vdW-DF2 predicts that IrGe in Pnma has a bulk modulus of 113 GPa.
SevenNet-l3i5 (machine-learned potential) gives Pt3Cu5 in Cmmm a bulk modulus of 166 GPa.
PET-OMat-S (machine-learned potential) predicts that YC2 in C2/m has a bulk modulus of 92 GPa.
hybrid DFT (HSE06) predicts that PbSrSTe in R3m has a bulk modulus of 43 GPa.